First-principles data

compound & symmetry & case & functional & remark & result \\
\hline
Hf(NEt2)4 adsorbed on bare Cu2O(111) & - & coverage 0.81 per nm², intact & r2SCAN+rVV10 & - & deformation energy of the surface 0.87 eV; deformation energy of the adsorbate 1.87 eV; interaction energy of the deformed adsorbate and surface -5.89 eV; nonlocal dispersion term of the adsorption energy -1.47 eV \\
orthorhombic Hf0.5Zr0.5O2 between W(001) electrodes with 6.0 more O per nm² & - & Hf atom (bonded to 6 O at 1.95 to 2.74 Å and 1 F at 2.23 Å; bonded to the added F; 3.2 Å into the orthorhombic Hf0.5Zr0.5O2 from the electrode's outer plane that the polarization points away from) at F on O's site (1.9 Å into the orthorhombic Hf0.5Zr0.5O2 from the electrode's outer plane that the polarization points away from) in a stack & r2SCAN ΔSCF & atoms' shifts narrowly missed their lab check; one small model of the interface; the stack has a lower, rebuilt form; the shift's zero is unsure by a few tenths of an eV; the frozen core made Hf's shifts 21% too large in test molecules & core-level Hf 4f binding-energy shift (relative to the mean line 3 to 5.5 Å from the metal in the orthorhombic Hf0.5Zr0.5O2 without the defect) -0.09 eV \\
H-terminated Si(001)-(2×1) & - & reaction AsH3(g) + H* → AsH2* + H2(g) (exchange with a surface group; the two bonds swap partners) at a surface Si atom, cell cross-section 2.36 nm² parallel to the surface & transition-state theory on ωB97M-V//r2SCAN+rVV10 & not checked against measurements & log10 of the rate of crossing the barrier in s⁻¹ (from the gas at 1 Torr, per free site, 400 °C) -13.5; log10 of the rate of crossing the barrier in s⁻¹ (from the gas at 1 Torr, per free site, 600 °C) -9.7; log10 of the rate of crossing the barrier in s⁻¹ (from the gas at 1 Torr, per free site, 800 °C) -7.2; log10 of the rate of crossing the barrier in s⁻¹ (from the gas at 1 Torr, per free site, 1000 °C) -5.5; log10 of the rate constant of crossing the barrier in s⁻¹ (from the adsorbed state, 400 °C) -5.7; log10 of the rate constant of crossing the barrier in s⁻¹ (from the adsorbed state, 600 °C) -1.6 \\
gas-phase reaction MgCl(SH) → MgCl + SH & - & - & a collision-limit estimate on ωB97M-V//PBE0-D3(BJ) & not checked against measurements & log10 of an upper bound on the high-pressure rate constant in s⁻¹ (200 °C) -22.2; log10 of an upper bound on the high-pressure rate constant in s⁻¹ (300 °C) -15.4; log10 of an upper bound on the high-pressure rate constant in s⁻¹ (400 °C) -10.6 \\
cubic C & Fd$\bar{3}$m, #227 & Sn_C at the (111) intrinsic stacking fault, defect charge 0, its bulk site taken as zero & HSE06 on r2SCAN geometries (VASP) & not checked against measurements & site energy (0.3 Å from the fault's middle, in hexagonal stacking) -0.833 eV; site energy (1.8 Å from the fault's middle, in hexagonal stacking) -0.359 eV \\
layered hexagonal Al$_{0.67}$Sc$_{0.33}$N doped with 16.7 cat% Ga, held flat & - & epitaxially strained to the (0001) plane of the wurtzite phase at -1% biaxial strain, single Al$_{24}$Sc$_{16}$Ga$_{8}$N$_{48}$ SQS & r2SCAN+rVV10 & the same calculation in HSE06 missed its lab check & calculated band gap (counting any defect levels) 1.99 eV \\
tetragonal P42/nmc ZrO$_{2}$ with Ge substituting 6.25% of the cations & - & +3% biaxial strain relative to the polar phase's (111) plane, lowest-energy orientation for this phase, one Zr$_{30}$Ge$_{2}$O$_{64}$ SQS cell & r2SCAN+rVV10 & not checked against measurements; the tetragonal cell is distorted, and is tetragonal only on average & mean optical permittivity 4.96 \\
gas-phase dissociative ionization e⁻ + MoCp(OH)2 → MoCp(OH)⁺ + OH + 2 e⁻ & - & - & PBE0-D3(BJ)//ωB97X-D3(BJ) & not checked against measurements; a ground state's spin is unsure & thermochemical threshold energy at 0 K 9.64 eV \\
CaF$_{2}$(111) slab & - & reaction Ca* + 2 F* + 2 CH4(g) → Ca vacancy + Ca(CH3)2(g) + 2 HF(g) at a top Ca atom (originally bonded to 7 F), simulation cell with a 1.52 nm² cross-section parallel to the surface & rev-vdW-DF2//r2SCAN+rVV10 & r2SCAN+rVV10 missed its lab check on which materials etch & overall reaction energy per atom removed 11.40 eV \\
baddeleyite-type HfO$_{2}$ & - & carbon–scandium complex (C$_{\mathrm{O}}$–Sc$_{\mathrm{Hf}}$), charge +3, at a 3-fold site of O, C1 symmetry, local vibrational mode: the 2nd highest of 3, an asymmetric O-C-O stretch & r2SCAN & its lab check passed, but had no case like this & harmonic wavenumber 1052 cm-1; harmonic wavenumber (¹³C in place of ¹²C at the defect's C) 1027 cm-1; harmonic wavenumber (¹⁸O in place of ¹⁶O at an O 1.35 Å from the defect's C) 1034 cm-1 \\
alpha-quartz SiO$_{2}$ & - & arsenic–nitrogen complex (As$_{\mathrm{Si}}$–N$_{\mathrm{O}}$), charge +1, spin 1/2, about C1 symmetry, nucleus: O with 1 Si at 1.67 Å and 1 As at 1.68 Å, 2.75 Å from the atom with the most spin & HSE06 & - & net p spin on the atom (in its PAW sphere) 0.021 electrons \\
aqueous [Mn(C2H3N3)(H2O)5]²⁺ & - & octahedral, sextet, ligand bound by 1 ring N, protonated at ring N; ligand, in any protonation state: 1,2,4-triazole & ωB97M-V/SMD//B3LYP-D4 with no outer waters & - & intrinsic atomic orbital charge on Mn 1.46 e; intrinsic atomic orbital charge on the 1,2,4-triazole ligand 0.17 e; mean intrinsic atomic orbital charge per water ligand 0.07 e; intrinsic atomic orbital charge on the most positive H 0.435 e; spin population on Mn 4.81 \\